Simulation summary

hybrid DFT (HSE06) predicts that In2AsTe (space group P-3m1, #164) has a computed bandgap of 0.8 eV.
DFT (r2SCAN) gives Ba6IrGa2 (space group P-62m, #189) a mass per unit volume of 5.58 g/cm^3, an E_compound − E_competing phases of 111 meV per atom, a cohesive energy (E_coh) of 3.01 eV/atom and a density of states at the Fermi energy of 0.69 per eV per atom.
r2SCAN+rVV10 predicts that ReHg7P16 (space group Amm2) (remark: the magnetic order is undecided) has a magnetic moment per atom of 0.0 Bohr magnetons per atom.
DFT (r2SCAN) gives NaRhSn (space group Pnma, #62) a V/N of 21 Å3/atom.
DFT (r2SCAN) predicts that UPt6Pb (space group P4/mmm, #123) has a V/N of 18 Å3/atom.
DFT (r2SCAN) gives K4Ba4Bi4HfSn3O24 (space group I-42m, #121) a magnetic moment per atom of 0.0 Bohr magnetons per atom.
DFT (r2SCAN) predicts that Zr6Cu17Al7 (space group Fm-3m, #225) has a V/N of 14 Å3/atom.
hybrid DFT (HSE06) gives CsSH (space group Pnna) a V/N of 27 Å3/atom.